Calculated properties

With SevenNet-l3i5 (machine-learned potential), we obtain for BaLiTeF (P4/nmm, tetragonal) a GH of 16.41 GPa, a Young's modulus E in the Hill approximation of 42.02 GPa, an elastic constant C11 of 63.60 GPa, an elastic constant C12 of 14.46 GPa, an elastic constant C13 of 23.66 GPa and an elastic constant C33 of 39.69 GPa.